DFT results

Compound	Space group	Method	Result
Li2NH	Pnma	r2SCAN	mean net atomic charge of Li from Bader analysis 0.86 e; mean net atomic charge of N from Bader analysis -1.94 e; mean net atomic charge of H from Bader analysis 0.21 e
orthorhombic CuAgIn2	Amm2	r2SCAN	mean net atomic charge of Cu from Bader analysis -0.24 e; mean net atomic charge of Ag from Bader analysis -0.45 e; mean net atomic charge of In from Bader analysis 0.34 e
Pd8Cu2Si	C2/m	r2SCAN	mean net atomic charge of Pd from Bader analysis -0.23 e; mean net atomic charge of Cu from Bader analysis 0.26 e; mean net atomic charge of Si from Bader analysis 1.28 e
cubic V2SiO4	Fd-3m	r2SCAN+U	mean net atomic charge of V from Bader analysis 1.50 e; mean net atomic charge of Si from Bader analysis 3.30 e; mean net atomic charge of O from Bader analysis -1.58 e
tetragonal La2AgIn8	P4/mmm	r2SCAN	mean net atomic charge of La from Bader analysis 1.24 e; mean net atomic charge of Ag from Bader analysis -0.56 e; mean net atomic charge of In from Bader analysis -0.24 e
BaCa2Zn	I4/mmm	r2SCAN	mean net atomic charge of Ba from Bader analysis 0.82 e; mean net atomic charge of Ca from Bader analysis 0.37 e; mean net atomic charge of Zn from Bader analysis -1.56 e
hexagonal ZrCuAl	P-62m	r2SCAN	mean net atomic charge of Zr from Bader analysis 1.44 e; mean net atomic charge of Cu from Bader analysis -2.23 e; mean net atomic charge of Al from Bader analysis 0.79 e
tetragonal Li2CuSn2	I41/amd	r2SCAN	mean net atomic charge of Li from Bader analysis 0.86 e; mean net atomic charge of Cu from Bader analysis -0.62 e; mean net atomic charge of Sn from Bader analysis -0.55 e